First-principles data

1. Au substituting for Ru in amorphous Ru₅₀Ti₅₀, site average: RPBE on r2SCAN geometries (remark: the same calculation in r2SCAN missed its lab check; a learned potential made the glass; some hops end in hardly any well; some hops differ from the host atom's; sites were chosen for an easy hop of the host's atom) activation energy of the vacancy hop relative to Ru's own (barrier difference less binding) -0.44 eV
2. Mg substituting for Ru in amorphous Ru₅₀Ti₅₀, site average: PBEsol on r2SCAN geometries (remark: the same calculation in r2SCAN missed its lab check; a learned potential made the glass; only 2 sites gave a value; sites were chosen for an easy hop of the host's atom) activation energy of the vacancy hop relative to Ru's own (barrier difference less binding) -0.18 eV
3. Mo on Ru's site in amorphous Ru50Ta50, mean over sites: RPBE on r2SCAN geometries (remark: the same calculation in r2SCAN missed its lab check; a learned potential made the glass; only 1 site gave a value; sites were chosen for an easy hop of the host's atom) activation energy of the vacancy hop relative to Ru's own (barrier difference less binding) -0.18 eV
4. Re on Ru's site in amorphous Ru72B28, mean over sites: RPBE on r2SCAN geometries (remark: the same calculation in r2SCAN missed its lab check; a learned potential made the glass; sites were chosen for an easy hop of the host's atom) activation energy of the vacancy hop relative to Ru's own (barrier difference less binding) 0.24 eV